First-principles data

## process RhBr(g) + e⁻ → Rh⁺(g) + Br(g) + 2e⁻
PBE0-D3(BJ)//ωB97X-D3(BJ) results
remark: not checked against measurements; includes a large, rough spin-orbit shift; an atom's spin-orbit lowering may be too small
0 K thermochemical limit for the reaction: 10.62 eV

## dissociative attachment process e + SiBrI$_{2}$ → Br + SiI$_{2}$⁻ in the gas phase
ωB97M-V//ωB97X-D3(BJ) results
remark: not checked against measurements
0 K thermochemical limit for the reaction: 0.41 eV

## dissociative attachment process e + IrBr(CO) → Br + Ir(CO)⁻ in the gas phase
ωB97M-V//ωB97X-D3(BJ) results
remark: not checked against measurements; unsure, as CCSD(T) disagrees
0 K thermochemical limit for the reaction: 2.00 eV

## the gas-phase dissociative electron attachment e⁻ + InH3(OH2) → InH2(OH2) + H⁻
B2GP-PLYP-D3(BJ)//ωB97X-D3(BJ) results
remark: not checked against measurements
0 K thermochemical limit for the reaction: 2.53 eV

## gas-phase dissociative electron attachment e⁻ + Ta(NtBu)(NH2) → Ta(NH2)⁻ + NtBu
ωB97M-V//ωB97X-D3(BJ) results
remark: not checked against measurements
0 K thermochemical limit for the reaction: 5.56 eV

## ion-pair production in the gas phase (e + TaI$_{5}$ → TaI$_{4}$⁺ + I⁻ + e)
ωB97M-V//ωB97X-D3(BJ) results
remark: not checked against measurements
0 K thermochemical limit for the reaction: 5.63 eV

## the gas-phase ion-pair formation e⁻ + GeMeCl3 → GeCl3⁻ + CH3⁺ + e⁻
ωB97M-V//ωB97X-D3(BJ) results
remark: not checked against measurements
0 K thermochemical limit for the reaction: 9.21 eV

## the gas-phase dissociative electron attachment e⁻ + HfHF → HfF + H⁻
B2GP-PLYP-D3(BJ)//ωB97X-D3(BJ) results
remark: not checked against measurements
0 K thermochemical limit for the reaction: 2.04 eV